* TlVBr2F (P4/mmm): r²SCAN+U+rVV10 ΔH_f -1.57 eV/atom
* Ag3ClF4 (Cc): r2SCAN ΔH_f -1.14 eV/atom
* Ti6FeAl2 (P-62m): r2SCAN ΔH_f -0.24 eV/atom
* Mg4Al3 (P6/mmm): r2SCAN ΔH_f 0.02 eV/atom
* MnPt6Sb (P4/mmm): r2SCAN ΔH_f -0.36 eV/atom
* Li2Fe(PO4)2 (P-1): r²SCAN+U ΔH_f -2.26 eV/atom
* CaPd4Sn12 (Im-3): r2SCAN ΔH_f -0.29 eV/atom
* La3Ru4Si12 (Cmce): r2SCAN ΔH_f -0.61 eV/atom
* FrCu(SO4)2 (P-1): r2SCAN ΔH_f -1.39 eV/atom
* LuSc3(BO3)4 (P-1): r2SCAN ΔH_f -3.28 eV/atom
* TiP2O7 (titanium pyrophosphate) (C2/c): r2SCAN ΔH_f -2.67 eV/atom
* La7Pt2S2 (Imm2): r2SCAN ΔH_f -1.26 eV/atom
* Zr3TaSi2 (Fmm2): r2SCAN ΔH_f -0.76 eV/atom
* Cs2AgCaCl6 (P4/mmm): r²SCAN+rVV10 ΔH_f -2.02 eV/atom
* Cs2InAlCl6 (Fm-3m): r²SCAN+rVV10 ΔH_f -1.93 eV/atom
* BaEr2NiO5 (Immm): r²SCAN+U ΔH_f -3.18 eV/atom
* MoCo2Rh (Cmcm): r2SCAN ΔH_f -0.03 eV/atom
* C28H32O4S2 (P-1): r²SCAN+rVV10 ΔH_f -0.17 eV/atom
* Hf2Pt9Ge (P4/mmm): r2SCAN ΔH_f -0.84 eV/atom
* SnPo (R3m): r²SCAN+rVV10 ΔH_f -0.15 eV/atom
* La2Zn2Ge (C2/m): r2SCAN ΔH_f -0.54 eV/atom
* Sr2NiGa3 (Pmm2): r2SCAN ΔH_f -0.42 eV/atom
* Mg4Ag3Zn2 (C2/m): r2SCAN ΔH_f -0.12 eV/atom
* Rh3Zn2Si2 (R-3m): r2SCAN ΔH_f -0.61 eV/atom
* Cs2GeTe4 (Pnma): r²SCAN+rVV10 ΔH_f -0.73 eV/atom
* Co2InBr8 (C2/m): r²SCAN+U+rVV10 ΔH_f -0.62 eV/atom
* NaTlSr2Cl6 (R3): r²SCAN+rVV10 ΔH_f -2.36 eV/atom
* Hf2TiPd (P4/mmm): r2SCAN ΔH_f -0.34 eV/atom
* TlYCdCl6 (P-31c): r²SCAN+rVV10 ΔH_f -1.94 eV/atom
* CePtAl5 (P4/mmm): r2SCAN ΔH_f -0.67 eV/atom
* K3NaNp2O6 (C2/c): r2SCAN ΔH_f -2.65 eV/atom
* Ti3CoNi2 (P-3m1): r2SCAN ΔH_f -0.34 eV/atom